{"compound": "Al5Sb3Te3", "space_group": "Pmm2", "method": "DFT-PBEsol", "transverse acoustic velocity vT in polycrystalline form [km/s]": 2.139, "θD from the mean sound velocity [K]": 227.1}
{"compound": "Al3InSe4", "space_group": "Pm-3m", "method": "DFT-r2SCAN", "remark": "without LO-TO splitting", "ω_max(Γ) [cm-1]": 180}